crystal; space group; case; method; result
AlGaIn2N4; Cm, no. 8; -; GFN1-xTB (tight binding); atomic volume 14.8 Å3/atom
Cu2InAlO4; P2/m; -; SevenNet-0 (machine-learned potential); heat of formation -1.58 eV atom⁻¹
ordered Mo0.5W0.5S2; -; 2D form, ΔL/L0 = +4.5% along the in-plane direction orthogonal to a shortest lattice vector, other dimensions clamped; LAK; ionization energy 5.92 eV
cubic Pb2MgTeO6; -; (001) in-plane biaxial strain of +1%; GGA-PBE; computed minimum direct band gap 2.190 eV
AlB2P3; Cmcm; -; rev-vdW-DF2; "length of lattice vector a 3.383 Å; lattice parameter b 18.40 Å; volumetric mass density 2.227 g/cc; average nearest-neighbor distance 1.932 Å; minimum first-shell coordination distance d_min of Al 2.206 Å; longest Al–X distance (X = first-shell neighbor) 2.288 Å"
NbTa3HfC5; I4mm, no. 107; (100) in-plane biaxial strain of +1.5%; GGA-PBEsol; atomic volume 11.4 Å3/atom
ordered GaSb0.75As0.25; Cm, no. 8; (001) in-plane biaxial strain of +2%; BLYP+D3; atomic volume 29.9 Å3/atom
4H-silicon carbide; -; at a pressure of 4 GPa; GGA-PBEsol; (V − V0)/V0 -1.730 %